1. antipolar orthorhombic (Pbca) ZrO2 with La on 6.25% of the cation sites and compensating vacancies on 1.56% of the O sites, clamped to the polar phase's (111) plane at +2% biaxial strain, in its own lowest orientation, one quasi-random Zr30La2O63 cell: DFT-r2SCAN (remark: not checked against measurements) shortest edge length of the pseudo-cubic unit cell 5.147 Å, middle pseudocubic lattice parameter 5.163 Å, maximum pseudocubic lattice parameter 5.335 Å
2. antipolar orthorhombic (Pbca) ZrO2 with S on 1.56% of the anion sites, no applied stress or strain, modeled with a Zr32O63S cell: DFT-PBEsol (remark: not checked against measurements) shortest edge length of the pseudo-cubic unit cell 5.039 Å, middle pseudocubic lattice parameter 5.080 Å, maximum pseudocubic lattice parameter 5.267 Å
3. tetragonal P42/nmc HfO2 co-doped with Al on 3.12% of cation sites and H on 1.56% of anion sites, fully relaxed, single Hf31AlO63H SQS: DFT (LDA) (remark: not checked against measurements; the tetragonal cell is distorted, and is tetragonal only on average) shortest edge length of the pseudo-cubic unit cell 4.999 Å, middle pseudocubic lattice parameter 5.024 Å, maximum pseudocubic lattice parameter 5.131 Å
4. Ti:ZrO2 in the antipolar Pbca phase, 12.5 cation% Ti, coherent with the (001) plane of the polar phase at +2% biaxial strain, in its own most stable orientation, one SQS supercell (Zr28Ti4O64): r2SCAN+rVV10 (remark: not checked against measurements) shortest edge length of the pseudo-cubic unit cell 4.904 Å, middle pseudocubic lattice parameter 5.117 Å, maximum pseudocubic lattice parameter 5.365 Å